First-principles data

- FeRuO4 in P21/c: r2SCAN+U net magnetic moment μ 0.00 μB/atom
- lithium thallium selenide Li5TlSe3 in Cm: HSEsol net magnetic moment μ 0.00 μB/atom
- Mg2Co2O(OH)7 in P1: r2SCAN meta-GGA net magnetic moment μ 0.00 μB/atom
- WCl4 in Fdd2: r2SCAN meta-GGA net magnetic moment μ 0.00 μB/atom
- tungsten oxide WO3 in P4/nmm: r2SCAN meta-GGA net magnetic moment μ 0.00 μB/atom
- NiPO4 in C2/c: r2SCAN+rVV10 (remark: the magnetic order is undecided) net magnetic moment μ 0.17 μB/atom
- rubidium copper iron oxide Rb4Cu2Fe4O9 in P-1: r2SCAN+rVV10 net magnetic moment μ 0.00 μB/atom
- radium chloride RaCl2 in P4/nmm: rev-vdW-DF2 net magnetic moment μ 0.00 μB/atom
- calcium tantalum carbide CaTa2C3 in P-3m1: r2SCAN meta-GGA net magnetic moment μ 0.00 μB/atom
- lithium manganese chromium selenide Li3Mn2Cr3Se8 in P-3m1: r2SCAN+rVV10 net magnetic moment μ 0.56 μB/atom
- SCl4 in C2/m: r2SCAN+D4 net magnetic moment μ 0.00 μB/atom
- platinum chromium oxide PtCrO4 in P2/m: r2SCAN meta-GGA net magnetic moment μ 0.33 μB/atom
- Mg-Ag-Au compound MgAg3Au2 in R32: r2SCAN meta-GGA net magnetic moment μ 0.00 μB/atom
- Te2Cl in C2/m: r2SCAN meta-GGA net magnetic moment μ 0.00 μB/atom
- Li-In compound Li3In in Fm-3m: r2SCAN meta-GGA net magnetic moment μ 0.00 μB/atom
- Ba2Cu(PO4)2 in C2/m: HSE06 hybrid DFT net magnetic moment μ 0.00 μB/atom
- manganese cobalt iridium germanide MnCoIrGe in R-3m: r2SCAN meta-GGA net magnetic moment μ 1.25 μB/atom
- LuTlPo2 in P63/mmc: r2SCAN+rVV10 net magnetic moment μ 0.00 μB/atom
- La-Ni compound LaNi5 in F-43m: r2SCAN meta-GGA net magnetic moment μ 0.42 μB/atom
- uranium iridium arsenide UIr2As2 in P4/nmm: DFT (PBE) net magnetic moment μ 0.00 μB/atom
- Rb2AgMoF6 in Fm-3m: DFT (PBE) net magnetic moment μ 0.30 μB/atom
- rubidium mercury bromide Rb3HgBr5 in I4/mcm: r2SCAN+rVV10 net magnetic moment μ 0.00 μB/atom
- MnO(SeO3) in C2/m: r2SCAN+rVV10 net magnetic moment μ 0.00 μB/atom
- LiIn5Se4S4 in F-43m: r2SCAN+rVV10 net magnetic moment μ 0.00 μB/atom